[HSE06] tetragonal MgIn2GeN4 (space group I-42m): calculated energy gap = 2.0 eV
[PBEsol] tetragonal La2Ru2GeSi (space group P4mm), at p = 8 GPa: lowest ω_opt(Γ) (< 0 if imaginary) = 102.1 1/cm
[MEAM (force field)] wurtzite AlN (space group P63mc), +1% uniaxial strain along [0001]: E(ε) − E(0) = 0.800 meV/atom, uniaxial stress (tension positive) = 2.476 GPa
[r²SCAN] cubic AcSCl (space group F-43m), (111) biaxial strain, ε = +0.5%: E(ε) − E(0) = 0.333 meV/atom, mean in-plane stress σ∥ (positive = tensile) = 0.364 GPa
[PBEsol] Pt7Ni (space group Fm-3m): spin polarisation in the vicinity of the Fermi level = -25.79 %, G_Hill = 86.11 GPa, Young's modulus (Voigt–Reuss–Hill average) = 234.2 GPa, elastic constant C11 = 367.0 GPa, elastic constant C12 = 234.0 GPa, elastic constant C44 = 102.4 GPa
[r²SCAN] Mn2CoZn (space group P4mm), at 5 GPa: calculated energy gap = 0.0 eV
[HSE06] tetragonal silver mercury aluminum telluride (AgHg2AlTe4) (space group I-42m), at p = 3 GPa: lowest ω_opt(Γ) (< 0 if imaginary) = 19.75 1/cm
[PBEsol] hexagonal intermetallic HfAgGa (space group P-6m2): formation energy = -0.3 eV atom⁻¹
[PBEsol] triclinic zinc cadmium mercury oxide (Zn2Cd3HgO6) (space group P1): bulk modulus = 114 GPa
[SevenNet-0+D3(BJ) (machine-learned potential)] rhombohedral Be2Zn3Se4Te (space group R3m), (11-20) biaxial strain, ε = -3%: lowest ω_opt(Γ) (< 0 if imaginary) = 34.71 1/cm
[HSE06+D3(BJ)] monoclinic NbOI2 (space group C2): formation energy = -1.6 eV atom⁻¹
[HSE06] orthorhombic Sc3GeSe2 (space group Immm): lowest ω_opt(Γ) (< 0 if imaginary) = 108.4 1/cm
[r²SCAN] orthorhombic Ba2Pt2RhAuB4 (space group C222): formation energy = -0.3 eV atom⁻¹
[MS1] hexagonal palladium silicide (Pd2Si) (space group P-62m): formation energy = -0.7 eV atom⁻¹ [experimental value: formation enthalpy -240 kJ/mol (298 K)]
[PBEsol] monoclinic Sc6As2PSb3 (space group C2/m): calculated energy gap = 0.0 eV
[PBEsol] tetragonal intermetallic Zr4PdHg (space group P4/mmm): mean atomic volume = 21 A^3/atom